crystal	symmetry	case	method	remark	result
Mo	Im3̄m, cubic	ordered alloy formed by replacing 1 out of every 16 Mo atoms with P, neutral Mo15P cell of symmetry Pm-3m, in tension along [100], other stresses relaxed	r2SCAN meta-GGA	-	transverse strain ε_⊥ orthogonal to [010] and the load under an applied tensile strain of 1% -0.3 %; transverse strain ε_⊥ orthogonal to [010] and the load under an applied tensile strain of 2.5% -0.7 %; transverse strain ε_⊥ orthogonal to [010] and the load under an applied tensile strain of 5% -1.4 %; transverse strain ε_⊥ orthogonal to [010] and the load under an applied tensile strain of 7.5% -2.2 %; transverse strain ε_⊥ orthogonal to [010] and the load under an applied tensile strain of 10% -2.9 %; transverse strain ε_⊥ orthogonal to [010] and the load under an applied tensile strain of 12.5% -3.7 %
a-InGaZnO₄ surface at a coverage of 6.9 OH/nm²	-	band of the bend of NH bonded to C and Si (the lower in wavenumber of 2 such; one mode per cell) at the reacting site before the step O-SiH2(NHtBu)* + H2O → O-SiH2(OH)* + tBuNH2 (earlier: SiH2(NHtBu)2 binds at O-H and loses NHtBu as tBuNH2), 1.2 nm² cell	r2SCAN+rVV10	one small patch, and a learned potential made the glass	proportion of the band due to the named motion 65 %
the reaction Ta(CH3)3Cl2* → Ta(CH2)(CH3)2Cl2* + H* on Al-terminated Al3Ta(110) precovered with 3.6 CH3CH(CH2)CH3 per nm²	-	1.4 nm² cell	rev-vdW-DF2	this method missed its lab check on clean surfaces' barriers; the layer rearranges into a higher form than its reference, and a lower one may exist; it binds differently on the clean surface	ΔE_TS relative to the clean surface (gas-phase reference for both) 1.12 eV
an O vacancy in amorphous In-Hf oxide (In:Hf = 5:1)	-	mean over sites, Fermi level at the conduction band minimum, against ½O2	DD-PBE0	a learned potential made the glass; not checked against measurements; some of its traps are shallow in r2SCAN, and may ionise in a larger cell	energy required to form the defect in charge state 0 3.45 eV
monoclinic ZrO2	P21/c	Sr on Zr's site, net spin 1 μB at charge -1 and 0 μB at charge -2	HSE06 hybrid DFT	one charge is never the lowest (negative U); such values missed their lab check	1D effective phonon energy ħΩ, charge -1, -1/-2 CCD 34 meV; Franck–Condon energy E_FC in final charge state -2, from the ground-state geometry of initial charge state -1 1.67 eV; Huang–Rhys factor on the q = -2 potential energy surface, starting from the q = -1 structure 43; 1D effective phonon energy ħΩ, charge -2, -1/-2 CCD 35 meV; emission bandwidth at 0 K for electron capture by a center of charge -1 0.67 eV
bare β-Si3N4(0001)	-	surface Si atom (bonded to 3 N, and to N of the adsorbate; 0.2 Å below the adsorbate-free surface's top heavy atom; one of 2 alike) beside reacted SiH(NMe2)3 (split into C6H18N3Si (on N and Si) and H (on N)), coverage 0.67 per nm²	r2SCAN on r2SCAN+rVV10 geometries	the surface is metastable, as it has a lower form; other products may be lower	ground-state Bader charge of Si 3.05 e; Q_Bader of Si (final state, incl. core-hole charge) 2.92 e; full span of initial-state Si 2p3/2 XPS shifts within the set of like atoms (highest − lowest) 0.10 eV
hexagonal La₂O₃	P3̄m1, trigonal	Zr–Al complex (Zr_La–Al_La), charge 0, spin 1/2, about Cs symmetry, nucleus: La with 7 O at 2.37 to 2.78 Å, 6.43 Å from the atom with the most spin, mean of 2 alike	PBEsol on HSE06 geometries	this charge is never the stable one	N↑ − N↓ in the atom's Voronoi cell 0.003 electrons
intermediate of the gas-phase protolysis Sc(Me-amd)Cp2 + HCl → ScCp2Cl + HMe-amd	-	singlet, whose only reacting bonds are the old Sc-N and the new H-N; HMe-amd: N,N'-dimethylacetamidine, Me-amd: N,N'-dimethylacetamidinate	PW6B95-D3(BJ)//ωB97X-D3(BJ)	not checked against measurements	298 K enthalpy referenced to the isolated reactants -33.4 kJ/mol
an intermediate of the gas-phase ligand exchange Ir(CH3)F5 + Al(CH3)3 → Ir(CH3)2F4 + Al(CH3)2F	-	quartet, whose only reacting bonds are the old Ir-F and the new Al-F	PW6B95-D3(BJ)//ωB97X-D3(BJ)	not checked against measurements; strong spin-orbit coupling is left out	298 K enthalpy referenced to the isolated reactants -298.0 kJ/mol
bulk BP (F-43m) in which Si substitutes for 3.12% of the P (N_Si = 1.3×10²¹ cm⁻³)	-	periodic array of neutral dopants, at the undoped r2SCAN lattice, no spin-orbit coupling	TASK on r2SCAN geometries	not checked against measurements	Fermi-surface band velocity as a fraction of the undoped band's, corrected for folding by the dopant superlattice 0.97; spectral weight of the band crossing E_F after unfolding 91 %; contribution of silicon orbitals to the band on the Fermi surface (FS) 4.1 %; contribution of the replaced host atom to the band at the Fermi surface before doping 1.8 %
ZrN	Fm3̄m, cubic	manganese on a zirconium site at a coherent twin boundary on (111) passing through the cation plane	PBEsol on r2SCAN geometries	not checked against measurements; the reference site may not be converged	E_seg at the site nearest the fault plane, negative for binding 0.318 eV; minimum segregation energy among sites near the fault, negative if attractive -0.008 eV
Ru_i in amorphous As₂Se₃	-	charge 0, mean over cells' lowest sites	r2SCAN meta-GGA	not checked against measurements; a learned potential made the glass; the guest binds to a flaw of the glass in some cells	solution energy referenced to bulk Ru -0.37 eV; solution energy referenced to the isolated Ru atom -6.64 eV
Mg/Zr co-substituted AlN in the layered hexagonal phase, kept flat, with cation-site fractions of 16.7% and 16.7%, respectively	-	clamped to the wurtzite phase's (0001) plane at 0% biaxial strain, one quasi-random Al32Mg8Zr8N48 cell	r2SCAN+rVV10	not checked against measurements	film energy relative to the wurtzite-type film 254.6 meV per formula unit
clean C54-TiSi₂(001) slab	-	surface Si atom (bonded to 4 Ti and Si, and to Zr of the adsorbate; 0.1 Å below the adsorbate-free surface's top heavy atom) beside intact adsorbed ZrCp(NMe2)3, coverage 0.64 per nm²	r2SCAN on r2SCAN+rVV10 geometries	the thin slab distorts; the surface is metastable, as it has a lower form; at best metastable, as a reacted form is lower	ground-state Bader charge of Si -0.82 e; Q_Bader of Si (final state, incl. core-hole charge) -1.26 e
hydrolytic Si–N scission mediated by aqueous NH₃ in a SiH(OH)₂-NHSiH₃ cluster representing silicon nitride	-	3 further explicit waters, etchant at 1 mol/L, associative path	B3LYP-D4/C-PCM	this method missed its lab check; ωB97M-V's Si-N barriers are far below those from measured etch rates	free energy rise between the two structures that determine the ωB97M-V barrier (25 °C) 66.3 kJ/mol
chlorinated monoclinic HfO2(-111), with 2.3 terminal Cl and 6.9 bridging Cl per nm²	-	one impact of a neutral 15 eV Ar atom, incident along the normal, aimed at a point 0.1 Å from the highest atom, which is Cl, on a line that passes 0.07 Å from Cl 2.1 Å above the top and 0.70 Å from Hf 0.2 Å below the top, slab at 0 K, at the moment of the greatest force on the projectile	r2SCAN+rVV10 on r2SCAN geometries	not checked against measurements; one trajectory, not a mean	E_pot relative to the resting slab plus the isolated projectile 7.82 eV
a bilayer of BiTeBr (Br-Bi-Te from the bottom) on BiTeBr (Te-Bi-Br from the bottom) sliding from AbC AcB to AbC BaC stacking	-	sites lettered from the bottom, anions in capitals	DFT-LDA	the same calculation in r2SCAN+rVV10 missed its lab check	Frenkel–Kontorova width of a shear-type domain wall 2.86 nm
rutile GeO₂	P4₂/mnm, tetragonal	W-for-Ge substitution (W_Ge), charge +1, spin 1/2, about D2h symmetry, nucleus: W with 6 O at 1.92 to 1.94 Å, part of the defect and with the most spin	r2SCAN on HSE06 geometries	transition-metal guests' couplings missed their lab check; the orbital term is left out, and may be large; the isotropic part lacks core polarization; in a test radical the isotropic part was over 25% off the all-electron value	axial hyperfine parameter b for ¹⁸³W (with A∥ = a + 2b) -28.9 MHz
reaction SiCl3N(C(CH3)(NCH3))(CH3)* → Me-amd* + SiCl3* on Sc/Si-terminated ScSi(010) (axes c < a < b)	-	Me-amd: N,N'-dimethylacetamidinate	r2SCAN+rVV10//rev-vdW-DF2	the same calculation in rev-vdW-DF2 missed its lab check; only an estimate, as no saddle converged; a reactant or product has no intact minimum	transition-state energy relative to the gas-phase reactant -1.46 eV
perovskite BaZrO₃ with 1 Bi_Ba and 1 Li_Ba substitutions in 8 formula units	-	lowest arrangement found, stress-free, space group P4mm, pseudocubic axes a ≤ b ≤ c	DFT-LDA	the same calculation in PBEsol on the r2SCAN+rVV10 structure missed its lab check	a-axis high-frequency permittivity ε_∞ 4.91; high-frequency dielectric constant along b 4.91; high-frequency dielectric constant along c 4.88
diffusion of the Si self-interstitial along the (112)[1-10] symmetric tilt grain boundary in C11b MoSi2	-	-	RPBE	not checked against measurements	migration barrier in the easiest direction minus the bulk's, plus the segregation energy -3.14 eV
amorphous indium-zinc oxide (5:1 In:Zn)	-	random atom, defect-free	r2SCAN ΔSCF	not checked against measurements; a learned potential made the glass	average O 1s binding energy of the 16 sites bonded to 3 In and 1 Zn minus the average for O in the defect-free film 0.04 eV; mean O 1s core-level binding-energy shift over the 18 sites bonded to 4 In (relative to the O mean in the defect-free film) 0.14 eV; mean Zn 2p core-level binding-energy shift over 14 sites (relative to the Zn mean in the defect-free film) 0.04 eV; lowest Zn 2p core-level shift among 14 sites, relative to the mean Zn 2p binding energy of the defect-free film -0.31 eV; highest Zn 2p core-level shift among 14 sites, relative to the mean Zn 2p binding energy of the defect-free film 0.46 eV; 1σ width of the Zn 2p core-level shift (CLS) distribution for 14 sites 0.21 eV
GaAs	-	Os-for-Ga substitution (Os_Ga), net spin 1 μB at charge 0 and 2 μB at charge -1	DD-r2SCAN	the spin is unsure; such values missed their lab check	Franck–Condon energy E_FC in final charge state 0, from the ground-state geometry of initial charge state -1 0.15 eV; Huang–Rhys factor on the q = 0 potential energy surface, starting from the q = -1 structure 10; 1D effective phonon energy ħΩ, charge 0, 0/-1 CCD 13 meV; Franck–Condon energy E_FC in final charge state -1, from the ground-state geometry of initial charge state 0 0.14 eV; Huang–Rhys factor on the q = -1 potential energy surface, starting from the q = 0 structure 10; 1D effective phonon energy ħΩ, charge -1, 0/-1 CCD 13 meV
GaN	-	Mn–As complex (Mn_Ga–As_N), charge -1, spin 5/2, about C3v symmetry, nucleus: Mn with 3 N at 2.05 Å and 1 As at 2.35 Å, part of the defect and with the most spin	HSE06 hybrid DFT	transition-metal guests' couplings missed their lab check; the orbital term is left out, and may be large	isotropic part of the manganese-55 hyperfine interaction -88.4 MHz; A_aniso(⁵⁵Mn) (A∥ = A_iso + 2A_aniso) -2.18 MHz
gaseous BaS	-	name: barium monosulfide	binary-encounter-Bethe (BEB) theory on G0W0 levels//ωB97X-D3(BJ)	not checked against measurements; too low, as an outer core shell is left out	total electron-impact ionization cross section at 50 eV 16.6 Å²; total electron-impact ionization cross section at 70 eV 14.9 Å²; total electron-impact ionization cross section at 100 eV 12.8 Å²; total electron-impact ionization cross section at 200 eV 8.51 Å²; total electron-impact ionization cross section at 500 eV 4.38 Å²; total electron-impact ionization cross section at 1000 eV 2.51 Å²
a shorted capacitor of wurtzite ZnO (0001) between Mo-ended MoN(0001) electrodes	-	8 cation planes thick, NiAs-type MoN strained to fit the film, single domain	RPBE on r2SCAN+rVV10 geometries	not checked against measurements; an interface reacted; a band edge is near the Fermi level in r2SCAN+rVV10, so carriers may spill into the film	out-of-plane electric field E_film (negative if opposed to the polarization P) -1.5 MV/cm
Co_i in amorphous ZrSiO₄	-	charge +3, Fermi level at mid-gap, mean over cells' lowest sites	DD-PBE0 on r2SCAN geometries	not checked against measurements; a learned potential made the glass	solution energy referenced to the isolated Co atom -2.53 eV
gaseous NH2Cl	-	name: chloroamine	binary-encounter-Bethe (BEB) theory on G0W0 levels//ωB97X-D3(BJ)	not checked against measurements	k_ion (Maxwellian electrons, k_BT = 2 eV) 1.3e-16 m³/s; k_ion (Maxwellian electrons, k_BT = 3 eV) 1.1e-15 m³/s; k_ion (Maxwellian electrons, k_BT = 5 eV) 7.8e-15 m³/s; k_ion (Maxwellian electrons, k_BT = 10 eV) 4.2e-14 m³/s
a shorted capacitor of tetragonal (P4mm) BaTiO3 (001) between Pt(001) electrodes	-	17 cation planes thick, ending in TiO2, fcc Pt strained to fit the film, abrupt single-domain model, with Nb in place of all the outermost cations at its top interface, polarized toward the top interface	RPBE on r2SCAN+rVV10 geometries	not checked against measurements	out-of-plane electric field E_film (negative if opposed to the polarization P) 0.7 MV/cm
cubic BAs	F4̄3m, cubic	Be-for-B substitution (Be_B), charge -1, atom: As with 3 B at 2.06 Å and 1 Be at 2.13 Å, 2.1 Å from the defect	PBEsol ΔSCF on r2SCAN geometries	such values missed their lab check; one k-point can split like atoms by about 0.3 eV	As 3d XPS chemical shift relative to the defect-free host -0.99 eV
amorphous indium-zinc oxide (1:2 In:Zn)	-	In atom (with a share of the trapped electrons; neighbours O at 2.14, 2.16, 2.27 and 2.35 Å; nearest metal Zn at 2.67 Å; 1.74 Å from the defect) at an O vacancy (charge 0; the missing O was bonded to 2 In and 1 Zn; nearest metals Zn at 1.6 Å, In at 1.7 Å, In at 1.8 Å, In at 3.3 Å and Zn at 3.6 Å)	r2SCAN meta-GGA	a learned potential made the glass	defect-induced increase in the s-electron population of the atom's sphere 0.09
CH₂CHCH–H bond-breaking step CH₂CHCH₂* → CH₂CHCH* + H* on Ni-terminated δ-Ni₂Si(100) (b < a < c) with 11.5 Si nm⁻² preadsorbed	-	1.05 nm² cell	harmonic transition-state theory on rev-vdW-DF2	this method missed its lab check on clean surfaces' barriers; the surface itself rearranges; the barrier may be too high, as the path starts above the reactants' lowest state	log10 k_fwd (s⁻¹) at 200 °C -0.3; log10 k_fwd (s⁻¹) at 300 °C 2.1; log10 k_fwd (s⁻¹) at 400 °C 3.9